Calculated properties

r²SCAN gives Sr3Zr2O7 in I4/mmm a volumetric mass density of 5.16 g cm⁻³, an energy relative to competing phases of 37 meV atom⁻¹ and an atomisation energy per atom of 6.51 eV/atom.